DFT results

We ran HSE12s on orthorhombic Sr2Mg5Ga3 [Amm2] (remark: doubtful: the cell and its end members may not have kept one structure) and found that its mixing enthalpy with respect to I4/mmm SrGa4 and I4/mmm SrMg4 is -92.51 meV/atom.